First-principles data

- GeO8SiZn4 in #82: DD-PBE0 absorption edge at α = 10 μm⁻¹ 5.884 eV, optical reflectance for 589 nm light 6.791 %, n(589 nm) 1.705, absorption index k at 589 nm 0.000, n(193 nm) 1.899, absorption index k at 193 nm 0.215